DFT results

At the r2SCAN+rVV10 level, a free-standing (010) film of 6 cation layers cut from polar orthorhombic (Pca21) Hf0.5Zr0.5O2 (polar axis c, Hf and Zr in alternate planes, 2×1 cell, bare, doped with 2 Y for Hf and 1 O vacancy per 53 Å² cell, dopants in the outermost cation layer) (remark: not checked against measurements) shows a site-averaged yttrium effective coordination number of 5.0, a mean Y–ligand bond length of 2.194 Å, an avg. Y partial charge (Bader) of 2.18 e, a minimum Y–Y separation of 3.54 Å, a shortest Y–V_O distance of 2.10 Å and an avg. bond-vector change (far from dopants) of 0.01 Å.
At the r2SCAN+rVV10 level, a freestanding (100)-oriented HfO2 thin film 6 cation layers thick, cut from the ferroelectric orthorhombic Pca2_1 phase (polar axis c, 1×2 cell, bare, doped with 1 Y for Hf and 1 interstitial H per 51 Å² cell, dopants in the outermost cation layer) (remark: not checked against measurements; the doped film is only metastable) shows a site-averaged yttrium effective coordination number of 4.1, a mean Y–ligand bond length of 2.177 Å, an avg. Y partial charge (Bader) of 2.24 e, a shortest Y–H distance of 3.02 Å and an avg. bond-vector change (far from dopants) of 0.01 Å.